DFT results

At the HSE06 on r2SCAN geometries level, In_Ga at an a-type edge threading dislocation in hexagonal GaN (P6₃mc) (Burgers vector 1/3⟨11-20⟩, line along [0001], glide plane (1-100), core structure: 5/7 ring, one defect per 10.4 Å of line) (remark: not checked against measurements; the core itself may hold these carriers) shows a transition level above the bulk valence band (0/-1, at the core) of 2.62 eV. At the DFT-r2SCAN level, Lomer edge dislocation with an B interstitial in cubic Si (Fd3̄m) (Burgers vector 1/2⟨110⟩, line along ⟨110⟩, glide plane (001), core structure: 5/7 ring, one defect per 15.4 Å of line) (remark: not checked against measurements; the crystal between the cell's cores is strongly sheared) shows a transition level above the bulk valence band (0/-1, at the core) of 0.26 eV and a transition level above the bulk valence band (+1/-1, in the bulk) of 0.64 eV. At the DFT-r2SCAN level, B on C's site at the C core of the basal 90° Shockley partial in SiC (P63mc) (4H polytype, Burgers vector 1/3⟨1-100⟩, line along ⟨11-20⟩, glide plane (0001), core structure: glide set, with the single-period reconstruction, one defect per 12.3 Å of line) (remark: not checked against measurements) shows a transition level above the bulk valence band (0/-1, at the core) of 1.10 eV and a transition level above the bulk valence band (0/-1, in the bulk) of 0.35 eV. At the DFT-r2SCAN level, the V_Ga defect at the 90° Shockley partial with As core in cubic GaAs (F4̄3m) (Burgers vector 1/6⟨112⟩, line along ⟨110⟩, glide plane (111), core structure: glide set, with the double-period reconstruction, one defect per 16.0 Å of line) (remark: not checked against measurements; includes the potential of a charged line, which depends on the cell) shows a transition level above the bulk valence band (-1/-3, at the core) of 0.37 eV.